DFT results

PBEsol gives the point defect Nb(Co) in Co (space group No. 225) a local moment of the impurity atom of -0.4 μ_B and a difference in total spin moment between the defective and perfect supercells, M(defect) − M(perfect) of -5.8 μ_B. PBEsol predicts that the point defect Fe(Nb) in Nb (space group No. 229) has a local moment of the impurity atom of 0.0 μ_B and a difference in total spin moment between the defective and perfect supercells, M(defect) − M(perfect) of 0.0 μ_B. RPBE predicts that the point defect Ga(Fe) in bcc Fe has a local moment of the impurity atom of -0.1 μ_B and a difference in total spin moment between the defective and perfect supercells, M(defect) − M(perfect) of -1.1 μ_B.